Calculated properties

Formula  Space group  System  Functional  Remark  Initial-state chemical shift of the Si 2p binding energy with respect to the defect-free host, averaged over 3 atoms located 2.7 Å from the center of the defect [eV]  Initial-state chemical shift of the Si 2p binding energy with respect to the defect-free host, averaged over 3 atoms located 3.1 Å from the center of the defect [eV]  Initial-state chemical shift of the Si 2p binding energy with respect to the defect-free host, averaged over 2 atoms located 3.9 Å from the center of the defect [eV]  Initial-state chemical shift of the Si 2p binding energy with respect to the defect-free host, averaged over 5 atoms located 4.1 Å from the center of the defect [eV]  Initial-state chemical shift of the Si 2p binding energy with respect to the defect-free host, averaged over 3 atoms located 4.7 Å from the center of the defect [eV]  Initial-state chemical shift of the Si 2p binding energy with respect to the defect-free host, averaged over 3 atoms located 5.0 Å from the center of the defect [eV]
diamond cubic Si  Fd-3m  B on Si's site next to Zn on Si's site, charge -1  r2SCAN  such values missed their lab check; one k-point can split like atoms by about 0.3 eV; the frozen core may make Si's shifts 10 to 20% too large  -0.19  -0.90  -0.25  -0.41  -0.10  -0.29